When Sr3Ag2In3 (Cmcm) is calculated with r2SCAN, the N(E_F) is 0.66 per eV per atom.
We ran r2SCAN on Sc4AgZn3 (P4/mmm) and found that its N(E_F) is 0.73 per eV per atom.
We ran r2SCAN on BiNiSe (P213) and found that its N(E_F) is 0.50 per eV per atom.
When Sc2Ni12Si7 (P-3) is calculated with r2SCAN, the N(E_F) is 0.29 per eV per atom.
We ran r2SCAN on Ti2Te (I4/mmm) and found that its N(E_F) is 0.65 per eV per atom.
We ran r2SCAN on Y2Ru3IrGe4 (P-4m2) and found that its N(E_F) is 0.41 per eV per atom.
When B2 LaIn is calculated with r2SCAN, the N(E_F) is 0.42 per eV per atom.
We ran r2SCAN on rhombohedral Y2Fe17 (R-3m) and found that its N(E_F) is 0.49 per eV per atom.
When La2Ni3RuSi4 (P-4m2) is calculated with r2SCAN, the N(E_F) is 0.41 per eV per atom.
When Sr8Pd5Au (I-4) is calculated with r2SCAN, the N(E_F) is 0.40 per eV per atom.
When LaRu2As2 (I4/mmm) is calculated with r2SCAN, the N(E_F) is 0.47 per eV per atom.
We ran r2SCAN on Mg2Ir2Ge (C2/c) and found that its N(E_F) is 0.15 per eV per atom.
We ran r2SCAN on LaEuPd4P4 (P4/mmm) and found that its N(E_F) is 0.45 per eV per atom.
We ran r2SCAN on Sr2Cu3ZnGe4 (P-4m2) and found that its N(E_F) is 0.34 per eV per atom.
When Zr6CoGa2H10 (P-62c) is calculated with r2SCAN, the N(E_F) is 0.16 per eV per atom.
We ran r2SCAN on MoPd5Zn4 (P4/mmm) and found that its N(E_F) is 0.30 per eV per atom.